Relaxed structures from a DFT study of these cases:
- a Zn vacancy with added 2 H near the interface of amorphous Al2O3 on ZnO(11-20)
- a Zn vacancy near the interface of amorphous Al2O3 on ZnO(11-20)

They can include metastable forms and reference structures, such as a clean host or a free molecule. Learned potentials proposed many of the starting structures, and made any amorphous part.

A periodic cell (Al50H2O139Zn63), relaxed in r2SCAN:
254
Lattice="11.2082 0 0 0 10.4233 0 0 0 24.4161" pbc="T T T"
Zn 7.514 2.72 0.261
O 3.933 7.18 0.521
O 9.674 1.748 0.591
Zn 3.821 5.179 0.622
O 7.548 10.071 0.597
Zn 9.544 10.216 0.599
O 7.533 4.634 0.696
Zn 1.857 2.637 0.798
O 1.858 4.637 0.753
O 9.459 7.299 0.842
Zn 1.98 7.931 0.776
Zn 7.623 7.955 0.824
O 1.987 9.832 0.809
O 3.775 2.097 0.852
Zn 9.292 5.266 0.941
Zn 3.733 0.089 0.957
O 6.719 2.102 2.187
Zn 6.72 0.146 2.314
Zn 10.337 2.536 2.261
O 4.72 4.665 2.288
Zn 6.628 5.226 2.257
Zn 4.815 7.827 2.269
O 1.031 1.982 2.394
Zn 4.876 2.698 2.407
O 10.398 4.536 2.367
O 1.116 7.196 2.434
O 6.672 7.224 2.358
Zn 10.47 7.832 2.436
O 4.865 9.817 2.362
O 10.371 9.788 2.352
Zn 1.024 10.416 2.36
Zn 1.026 5.243 2.47
O 9.469 1.976 3.933
Zn 7.607 2.636 3.858
O 7.578 4.61 3.913
O 3.905 7.221 3.918
O 7.599 9.807 3.913
O 3.901 1.977 3.951
Zn 2.025 2.582 3.989
O 2.017 4.564 4.001
Zn 3.866 5.243 3.96
Zn 9.451 5.181 3.997
O 9.478 7.164 4
Zn 2.039 7.848 4.03
Zn 7.611 7.821 3.975
O 2.022 9.817 3.985
Zn 3.902 10.416 4.005
Zn 9.469 10.421 3.977
O 6.709 1.963 5.504
Zn 10.429 2.57 5.549
O 4.813 4.567 5.547
Zn 6.68 5.198 5.548
O 1.093 1.957 5.607
Zn 4.839 2.584 5.579
O 10.429 4.549 5.583
Zn 1.083 5.183 5.623
O 1.093 7.164 5.624
O 6.691 7.176 5.595
Zn 4.828 7.813 5.571
Zn 10.429 7.792 5.602
O 4.821 9.785 5.618
O 10.422 9.773 5.588
Zn 1.089 10.404 5.602
Zn 6.69 10.406 5.564
Zn 7.649 2.55 7.131
O 7.642 4.529 7.131
O 3.918 1.924 7.177
O 9.522 1.92 7.182
Zn 2.062 2.56 7.217
O 2.037 4.539 7.217
Zn 3.905 5.173 7.189
Zn 9.503 5.152 7.216
O 9.498 7.133 7.21
O 3.91 7.15 7.19
Zn 2.047 7.774 7.235
Zn 7.628 7.774 7.218
O 7.622 9.747 7.173
O 2.043 9.75 7.202
Zn 9.48 10.365 7.228
Zn 3.935 10.365 7.315
Zn 6.715 5.142 8.747
Zn 1.047 10.403 8.739
O 6.761 1.892 8.761
Zn 4.879 2.505 8.798
Zn 10.463 2.522 8.795
O 4.862 4.521 8.77
O 10.449 4.497 8.819
Zn 1.107 5.116 8.848
Zn 10.459 7.733 8.804
Zn 4.851 7.789 8.811
O 10.44 9.71 8.841
Zn 6.668 10.332 8.82
O 1.135 1.931 8.856
O 1.118 7.11 8.858
O 6.725 7.117 8.86
O 4.824 9.723 8.921
Zn 7.731 2.486 10.341
O 7.687 4.467 10.305
H 2.871 10.006 10.276
O 9.596 1.817 10.432
O 3.986 2.07 10.412
Zn 3.92 5.034 10.4
O 3.944 7.047 10.414
O 9.568 7.055 10.42
Zn 7.707 7.713 10.443
O 1.968 9.661 10.369
O 7.709 9.675 10.367
Zn 2.143 2.519 10.463
O 2.016 4.542 10.483
Zn 9.555 5.06 10.486
Zn 2.089 7.629 10.456
Zn 9.579 10.248 10.546
H 4.762 9.898 10.827
O 4.978 9.697 11.771
O 6.82 1.82 12.028
Zn 10.646 2.364 11.99
Zn 4.908 2.495 12.015
Zn 6.836 5.066 11.973
Zn 4.892 7.627 12.007
O 1.317 1.777 12.138
O 10.535 4.336 12.078
O 4.938 4.537 12.077
Zn 10.473 7.596 12.073
Zn 6.895 10.238 12.093
Zn 1.166 5.077 12.217
O 6.748 7.054 12.221
O 1.236 7.151 12.238
O 10.555 9.581 12.197
Zn 1.192 10.253 12.213
O 8.027 4.128 13.13
O 2.721 9.393 13.14
O 9.242 6.496 13.201
O 8.132 9.22 13.161
O 9.324 1.525 13.41
O 3.755 1.614 13.367
Al 7.777 2.444 13.413
O 2.498 4.174 13.368
O 3.784 6.779 13.415
Al 4.176 10.346 13.398
Al 9.677 4.813 13.648
Al 4.039 5.015 13.571
Al 7.865 7.534 13.566
Al 2.321 7.754 13.571
Al 2.2 2.412 13.726
Al 9.62 9.923 13.903
O 5.635 9.987 14.241
O 0.591 2.874 14.353
O 0.227 5.536 14.354
O 11.131 0.257 14.595
Al 10.412 1.947 14.836
O 6.798 2 14.802
O 9.967 8.332 14.845
O 4.925 4.221 14.855
O 9.534 3.7 15.085
O 1.391 8.124 15.074
Al 11.173 7.064 15.156
Al 6.8 0.258 15.323
Al 1.283 4.336 15.317
O 7.521 7.323 15.318
O 8.562 10.38 15.491
O 2.454 0.343 15.736
O 2.73 5.545 15.716
Al 1.003 9.854 15.723
O 2.524 2.982 15.776
Al 6.167 3.222 15.935
O 6.875 4.86 16.248
Al 3.787 4.154 16.256
O 4.97 7.725 16.312
Al 8.98 7.787 16.266
Al 6.3 6.53 16.42
O 10.144 1.806 16.6
O 10.31 6.645 16.639
Al 9.969 3.562 16.795
Al 3.171 1.51 16.86
O 4.664 2.685 16.927
O 0.364 4.353 16.895
O 6.31 0.068 16.999
Al 3.433 6.747 16.974
Al 9.444 0.177 17.078
O 11.095 9.732 17.208
O 7.279 2.745 17.342
O 4.551 5.383 17.463
Al 5.02 9.133 17.616
O 1.722 6.83 17.733
O 8.703 8.797 17.661
O 3.949 0.085 17.878
Al 7.423 4.575 17.912
Al 0.179 5.914 17.993
O 7.196 6.593 17.994
Al 6.999 1.25 18.198
O 9.19 4.436 18.152
O 2.143 1.616 18.43
O 3.878 7.9 18.403
O 8.654 0.735 18.606
O 2.771 4.172 18.867
Al 7.586 8.098 18.863
Al 11.104 9.04 18.865
Al 4.498 4.509 19.036
Al 1.314 3.065 19.1
O 10.675 7.318 19.129
O 6.148 9.131 19.122
Al 2.827 0.164 19.207
O 6.255 4.181 19.226
Al 2.362 7.672 19.152
O 1.632 9.263 19.309
O 10.853 2.398 19.358
O 0.384 4.765 19.422
Al 9.958 3.959 19.753
O 6.272 1.484 19.895
Al 9.668 1.27 20.077
O 10.377 9.961 20.192
O 8.632 2.784 20.309
Al 5.716 10.27 20.439
Al 6.956 3.139 20.511
O 2.179 6.662 20.495
O 8.142 7.743 20.492
Al 2.31 4.822 20.671
Al 9.786 6.97 20.65
O 3.912 10.317 20.666
O 4.18 4.745 20.782
O 1.762 3.049 20.872
O 9.46 5.24 20.911
O 6.862 4.386 21.802
O 11.024 7.644 21.772
O 6.63 9.665 21.831
O 1.373 0.177 22.033
O 10.129 1.189 21.971
Al 10.868 9.944 21.962
Al 5.272 5.091 22.107
O 5.446 6.853 22.145
Al 7.092 7.797 22.114
Al 1.639 1.984 22.212
Al 1.595 7.108 22.151
O 1.814 5.284 22.366
Al 3.131 10.127 22.35
Al 8.632 4.95 22.512
O 2.925 8.287 22.542
O 3.291 1.591 22.729
O 8.468 6.802 22.78
O 8.769 3.308 23.116
Al 10.107 2.278 23.375
Al 4.571 7.935 23.414
O 10.154 9.235 23.444
O 0.664 2.786 23.501
O 4.612 4.184 23.505
O 6.117 1.587 23.626
O 10.287 5.332 23.599
Al 10.215 7.373 23.558
O 4.508 9.823 23.586
Al 6.352 10.177 23.607
Al 4.547 2.407 23.678
Al 0.831 5.09 23.776
O 6.385 8.262 23.805
O 0.866 6.999 23.92

A periodic cell (Al50H2O139Zn63), relaxed in r2SCAN:
254
Lattice="11.2082 0 0 0 10.4233 0 0 0 24.4161" pbc="T T T"
Zn 7.512 2.723 0.26
O 3.936 7.182 0.524
O 9.681 1.749 0.591
Zn 3.823 5.181 0.623
O 7.552 10.074 0.593
Zn 9.548 10.218 0.596
O 7.536 4.636 0.701
Zn 1.86 2.638 0.796
O 1.861 4.637 0.755
O 9.463 7.3 0.843
Zn 1.98 7.932 0.775
Zn 7.627 7.957 0.822
O 1.989 9.834 0.807
O 3.779 2.099 0.851
Zn 9.296 5.268 0.943
Zn 3.735 0.09 0.954
O 6.724 2.107 2.185
Zn 6.725 0.15 2.31
Zn 10.343 2.541 2.258
O 4.724 4.673 2.292
Zn 6.633 5.234 2.26
Zn 4.819 7.832 2.271
O 10.376 9.791 2.348
O 1.036 1.986 2.391
Zn 4.881 2.706 2.399
O 10.404 4.541 2.371
O 1.123 7.202 2.438
O 6.678 7.232 2.362
Zn 10.476 7.835 2.437
O 4.87 9.822 2.359
Zn 1.028 10.419 2.361
Zn 1.032 5.249 2.472
O 3.908 1.986 3.945
O 9.474 1.983 3.93
Zn 7.614 2.645 3.854
O 7.584 4.619 3.918
O 3.915 7.232 3.926
O 7.606 9.818 3.909
Zn 9.477 0.004 3.972
Zn 2.03 2.591 3.981
O 2.026 4.572 4.003
Zn 9.459 5.19 4.001
Zn 3.873 5.255 3.966
O 9.486 7.171 4.004
Zn 7.62 7.832 3.976
Zn 2.046 7.859 4.035
O 2.03 9.827 3.984
Zn 3.907 10.422 4.001
O 6.716 1.981 5.508
Zn 10.441 2.58 5.541
O 1.102 1.967 5.598
Zn 4.846 2.601 5.559
O 4.822 4.585 5.562
O 10.437 4.56 5.588
Zn 1.093 5.193 5.628
Zn 6.692 5.215 5.551
O 1.107 7.172 5.629
O 6.703 7.192 5.601
Zn 4.841 7.83 5.577
Zn 10.441 7.798 5.608
O 4.834 9.802 5.614
O 10.434 9.778 5.574
Zn 1.097 10.411 5.612
Zn 6.704 10.421 5.562
Zn 7.681 2.569 7.119
O 7.649 4.548 7.141
O 3.926 1.944 7.171
O 9.537 1.931 7.174
Zn 2.06 2.57 7.207
O 2.056 4.549 7.22
Zn 3.907 5.215 7.191
Zn 9.522 5.163 7.23
O 9.515 7.141 7.221
O 3.931 7.184 7.21
Zn 2.051 7.791 7.249
Zn 7.65 7.792 7.22
O 2.053 9.763 7.195
O 7.651 9.766 7.161
Zn 9.521 10.371 7.228
Zn 3.932 10.371 7.305
Zn 4.963 2.598 8.675
O 1.154 1.931 8.838
O 6.784 1.92 8.764
Zn 10.483 2.509 8.791
O 4.862 4.545 8.795
O 10.468 4.489 8.827
Zn 6.729 5.188 8.75
Zn 10.499 7.755 8.811
Zn 4.853 7.868 8.831
O 10.462 9.726 8.826
Zn 6.72 10.348 8.81
Zn 1.149 10.356 8.846
Zn 1.123 5.13 8.858
O 1.147 7.1 8.868
O 6.721 7.153 8.861
O 4.865 9.809 8.916
H 3.965 1.012 10.194
O 4.003 1.975 10.348
Zn 7.763 2.504 10.345
O 7.689 4.482 10.302
O 9.608 1.816 10.432
Zn 3.907 5.132 10.398
O 3.959 7.091 10.423
O 9.578 7.059 10.413
Zn 7.725 7.721 10.445
Zn 2.117 7.815 10.441
O 1.986 9.706 10.413
O 7.732 9.684 10.367
Zn 2.044 2.517 10.472
O 2.056 4.494 10.476
Zn 9.568 5.068 10.485
Zn 9.622 10.236 10.542
H 4.619 9.768 10.892
O 4.959 9.681 11.81
O 6.809 1.82 12.018
Zn 10.638 2.351 12.009
Zn 6.834 5.068 11.971
Zn 4.891 7.623 12.048
O 1.313 1.78 12.144
Zn 4.938 2.495 12.094
O 10.543 4.33 12.073
O 4.919 4.49 12.052
Zn 10.496 7.597 12.065
Zn 1.222 10.216 12.093
Zn 6.886 10.225 12.07
Zn 1.172 5.083 12.201
O 6.747 7.044 12.227
O 1.239 7.12 12.239
O 10.533 9.577 12.222
O 8.024 4.119 13.117
O 9.243 6.49 13.19
O 8.099 9.225 13.178
O 2.7 9.372 13.19
O 3.74 1.598 13.33
O 9.315 1.521 13.408
Al 7.776 2.438 13.414
O 2.486 4.153 13.358
O 3.775 6.75 13.416
Al 4.141 10.318 13.441
Al 9.681 4.807 13.645
Al 4.023 4.992 13.564
Al 7.872 7.53 13.572
Al 2.303 7.73 13.574
Al 2.179 2.394 13.733
Al 9.614 9.913 13.899
O 5.606 9.985 14.273
O 0.574 2.864 14.358
O 0.212 5.523 14.362
O 11.107 0.251 14.617
Al 10.397 1.933 14.846
O 6.786 1.992 14.794
O 4.919 4.198 14.838
O 9.942 8.318 14.846
O 9.517 3.694 15.083
O 1.374 8.104 15.086
Al 11.153 7.054 15.156
Al 6.794 0.248 15.328
Al 1.27 4.327 15.317
O 7.511 7.308 15.319
O 8.554 10.381 15.497
O 2.451 0.345 15.713
O 2.723 5.531 15.712
Al 1.001 9.843 15.711
O 2.519 2.97 15.761
Al 6.162 3.209 15.936
Al 3.782 4.142 16.247
O 6.861 4.849 16.246
O 4.96 7.716 16.309
Al 8.966 7.773 16.273
Al 6.288 6.52 16.419
O 10.134 1.806 16.61
O 10.298 6.634 16.643
Al 9.96 3.561 16.793
Al 3.164 1.5 16.855
O 4.656 2.674 16.919
O 0.359 4.344 16.898
O 6.305 0.061 17.006
Al 3.425 6.738 16.971
Al 9.445 0.171 17.078
O 11.095 9.726 17.21
O 7.273 2.736 17.34
O 4.546 5.373 17.454
Al 5.013 9.123 17.615
O 1.718 6.821 17.734
O 8.697 8.79 17.665
O 3.934 0.071 17.867
Al 7.415 4.567 17.909
Al 0.173 5.909 17.994
O 7.19 6.586 17.991
Al 7 1.242 18.2
O 9.181 4.43 18.153
O 2.139 1.612 18.424
O 3.875 7.887 18.403
O 8.653 0.727 18.609
O 2.767 4.169 18.865
Al 7.579 8.09 18.864
Al 11.101 9.037 18.866
Al 4.493 4.506 19.033
Al 1.309 3.061 19.097
O 10.673 7.314 19.13
O 6.14 9.122 19.123
Al 2.821 0.16 19.204
O 6.249 4.174 19.223
Al 2.358 7.665 19.151
O 1.629 9.257 19.311
O 10.851 2.393 19.363
O 0.378 4.76 19.422
Al 9.954 3.954 19.753
O 6.268 1.478 19.894
Al 9.665 1.265 20.077
O 10.376 9.957 20.196
O 8.627 2.778 20.31
Al 5.713 10.264 20.438
Al 6.952 3.134 20.51
O 2.176 6.657 20.495
O 8.138 7.736 20.492
Al 2.307 4.818 20.669
Al 9.785 6.965 20.65
O 3.909 10.316 20.663
O 4.178 4.744 20.78
O 1.762 3.046 20.869
O 9.457 5.235 20.912
O 6.859 4.383 21.8
O 11.022 7.633 21.774
O 6.63 9.662 21.829
O 1.373 0.178 22.034
O 10.129 1.19 21.973
Al 10.868 9.946 21.963
Al 5.27 5.09 22.105
O 5.445 6.852 22.146
Al 7.091 7.794 22.114
Al 1.639 1.985 22.21
Al 1.595 7.103 22.152
Al 3.13 10.126 22.349
O 1.815 5.279 22.366
Al 8.629 4.948 22.512
O 2.923 8.285 22.542
O 3.291 1.591 22.728
O 8.467 6.799 22.782
O 8.765 3.306 23.118
Al 10.108 2.281 23.374
Al 4.57 7.935 23.414
O 10.156 9.232 23.443
O 0.665 2.794 23.499
O 4.612 4.185 23.506
O 6.117 1.587 23.625
O 10.288 5.328 23.6
Al 10.217 7.369 23.557
O 4.508 9.823 23.583
Al 6.353 10.177 23.604
Al 4.547 2.408 23.675
Al 0.831 5.08 23.775
O 6.386 8.262 23.806
O 0.867 6.994 23.922

A periodic cell (Al50H2O139Zn63), relaxed in r2SCAN:
254
Lattice="11.2082 0 0 0 10.4233 0 0 0 24.4161" pbc="T T T"
Zn 7.525 2.712 0.26
O 3.936 7.174 0.518
O 9.655 1.745 0.588
Zn 3.819 5.174 0.627
O 7.552 10.069 0.597
Zn 9.545 10.212 0.598
O 7.536 4.631 0.686
O 3.774 2.093 0.849
Zn 1.854 2.631 0.791
O 1.857 4.635 0.758
O 9.46 7.299 0.843
Zn 1.988 7.931 0.781
Zn 7.624 7.956 0.83
O 1.989 9.832 0.796
Zn 9.291 5.267 0.944
Zn 3.735 0.087 0.952
O 6.717 2.098 2.178
Zn 6.628 5.216 2.249
Zn 6.722 0.143 2.312
Zn 10.333 2.531 2.253
O 4.721 4.659 2.287
Zn 4.818 7.819 2.267
O 4.87 9.807 2.347
O 10.376 9.782 2.345
O 1.025 1.976 2.382
Zn 4.876 2.693 2.402
O 10.396 4.53 2.364
O 1.116 7.19 2.429
O 6.673 7.213 2.355
Zn 10.472 7.827 2.438
Zn 1.026 10.412 2.35
Zn 1.022 5.238 2.474
O 3.897 1.967 3.94
O 9.461 1.965 3.917
Zn 7.602 2.627 3.852
O 7.573 4.6 3.907
O 3.904 7.209 3.908
O 7.606 9.793 3.898
Zn 2.024 2.574 3.97
O 2.016 4.554 3.997
Zn 3.866 5.234 3.96
Zn 9.445 5.173 3.993
O 9.477 7.154 3.995
Zn 2.042 7.84 4.026
Zn 7.61 7.809 3.973
O 2.026 9.807 3.97
Zn 3.903 10.407 3.984
Zn 9.471 10.412 3.97
O 6.7 1.946 5.489
Zn 10.42 2.561 5.53
O 4.808 4.548 5.542
Zn 6.673 5.183 5.543
O 1.081 1.943 5.575
Zn 4.833 2.567 5.572
O 10.422 4.539 5.576
Zn 1.075 5.175 5.613
O 1.089 7.153 5.612
O 6.69 7.16 5.589
Zn 4.828 7.797 5.564
Zn 10.426 7.781 5.598
O 4.83 9.768 5.581
O 10.431 9.76 5.573
Zn 1.092 10.391 5.59
Zn 6.697 10.388 5.551
Zn 7.632 2.531 7.12
O 7.634 4.51 7.125
O 7.654 9.727 7.141
O 3.902 1.908 7.165
O 9.504 1.906 7.152
Zn 2.051 2.551 7.172
O 2.022 4.527 7.208
Zn 3.897 5.146 7.187
Zn 9.49 5.143 7.205
O 3.899 7.119 7.165
O 9.499 7.122 7.206
Zn 2.046 7.76 7.221
Zn 7.625 7.757 7.214
O 2.046 9.735 7.186
Zn 9.505 10.352 7.219
Zn 3.938 10.347 7.27
O 6.732 1.864 8.74
Zn 6.696 5.116 8.741
Zn 1.089 10.377 8.749
O 1.098 1.912 8.789
Zn 4.857 2.474 8.799
Zn 10.433 2.518 8.758
O 4.848 4.49 8.764
O 10.434 4.492 8.814
Zn 1.089 5.131 8.827
O 6.729 7.087 8.848
Zn 4.843 7.731 8.799
Zn 10.445 7.732 8.804
O 4.875 9.664 8.806
O 10.467 9.709 8.838
Zn 6.7 10.298 8.788
O 1.109 7.122 8.85
Zn 7.659 2.472 10.332
Zn 2.104 2.553 10.335
O 7.662 4.45 10.309
O 7.723 9.653 10.347
O 9.527 1.811 10.373
O 3.939 2.115 10.422
Zn 3.924 4.977 10.424
O 3.938 6.982 10.393
O 9.552 7.052 10.421
Zn 2.118 7.623 10.431
Zn 7.67 7.696 10.449
O 1.99 9.661 10.405
H 2.895 10.017 10.447
O 1.981 4.558 10.468
Zn 9.521 5.062 10.466
Zn 9.562 10.243 10.52
H 4.911 9.688 10.581
O 5.014 9.568 11.556
Zn 10.525 2.388 11.914
O 1.195 1.792 11.981
O 6.788 1.796 12.034
Zn 6.796 5.042 11.98
Zn 4.861 7.685 12.001
Zn 6.769 10.198 12.044
Zn 4.853 2.346 12.07
O 10.517 4.351 12.071
O 4.923 4.473 12.101
Zn 10.451 7.614 12.064
Zn 1.129 5.153 12.184
O 6.738 7.029 12.227
O 1.223 7.198 12.23
O 10.504 9.598 12.204
Zn 1.164 10.237 12.203
O 8.023 4.117 13.126
O 9.237 6.52 13.222
O 8.027 9.275 13.216
O 2.676 9.446 13.217
O 2.469 4.23 13.315
O 9.328 1.529 13.409
O 3.588 1.675 13.445
Al 7.761 2.43 13.401
Al 2.059 2.514 13.39
O 3.777 6.784 13.4
Al 9.666 4.826 13.643
Al 4.033 5.015 13.575
Al 7.839 7.552 13.556
Al 2.325 7.769 13.56
Al 9.588 9.955 13.896
Al 3.731 0.085 14.181
O 0.654 2.862 14.371
O 0.23 5.529 14.352
O 5.39 10.086 14.431
O 11.156 0.277 14.588
O 6.804 1.994 14.803
Al 10.432 1.971 14.826
O 9.982 8.369 14.823
O 4.894 4.196 14.869
O 9.554 3.694 15.065
Al 11.164 7.064 15.136
O 1.399 8.118 15.09
Al 6.757 0.252 15.336
O 7.526 7.36 15.321
Al 1.292 4.322 15.373
O 8.547 10.383 15.507
O 2.602 0.281 15.661
O 2.744 5.544 15.7
Al 1.014 9.84 15.697
Al 6.171 3.228 15.924
O 2.441 3.028 16.078
O 6.861 4.879 16.243
Al 8.992 7.842 16.247
Al 3.784 4.145 16.297
O 4.968 7.718 16.323
Al 6.321 6.557 16.413
O 10.155 1.819 16.587
O 10.303 6.687 16.628
Al 9.935 3.572 16.794
Al 3.179 1.561 16.936
O 4.703 2.652 16.916
O 0.303 4.397 16.89
O 6.326 0.069 17.038
Al 3.433 6.736 16.976
Al 9.454 0.202 17.077
O 11.135 9.76 17.194
O 7.302 2.768 17.331
O 4.53 5.368 17.495
Al 5.025 9.13 17.636
O 1.722 6.813 17.732
O 8.74 8.814 17.678
O 3.927 0.073 17.875
Al 7.409 4.596 17.914
Al 0.159 5.92 17.988
O 7.194 6.608 17.996
Al 7.012 1.277 18.199
O 9.174 4.455 18.158
O 3.871 7.899 18.408
O 2.133 1.581 18.477
O 8.666 0.756 18.603
O 2.779 4.152 18.92
Al 7.602 8.108 18.867
Al 11.1 9.039 18.853
Al 1.313 3.06 19.122
Al 4.497 4.521 19.075
O 10.676 7.317 19.126
O 6.15 9.119 19.137
Al 2.828 0.13 19.233
O 6.255 4.183 19.234
Al 2.354 7.648 19.153
O 1.627 9.239 19.315
O 10.85 2.401 19.351
O 0.38 4.764 19.416
Al 9.959 3.965 19.75
O 6.28 1.488 19.898
Al 9.675 1.274 20.081
O 10.38 9.962 20.181
O 8.637 2.787 20.312
Al 5.733 10.271 20.446
Al 6.964 3.144 20.521
O 2.183 6.647 20.502
O 8.153 7.747 20.494
Al 2.316 4.809 20.698
Al 9.794 6.971 20.653
O 3.927 10.303 20.672
O 4.188 4.745 20.817
O 1.738 3.049 20.898
O 9.468 5.243 20.915
O 6.874 4.39 21.81
O 11.033 7.658 21.768
O 6.647 9.667 21.836
O 1.381 0.161 22.024
O 10.137 1.18 21.965
Al 10.873 9.929 21.952
Al 5.288 5.092 22.131
O 5.458 6.853 22.148
Al 7.101 7.799 22.117
Al 1.636 1.966 22.222
Al 1.601 7.11 22.154
O 1.819 5.286 22.385
Al 3.139 10.119 22.355
Al 8.644 4.95 22.517
O 2.933 8.281 22.542
O 3.296 1.583 22.726
O 8.48 6.806 22.779
O 8.781 3.305 23.109
Al 10.11 2.265 23.373
Al 4.579 7.932 23.416
O 10.152 9.236 23.441
O 0.665 2.75 23.516
O 4.623 4.179 23.519
O 6.122 1.585 23.622
O 10.292 5.334 23.603
Al 10.213 7.379 23.561
O 4.516 9.818 23.585
Al 6.359 10.175 23.609
Al 4.55 2.402 23.679
Al 0.833 5.113 23.793
O 6.392 8.26 23.807
O 0.864 7.01 23.922
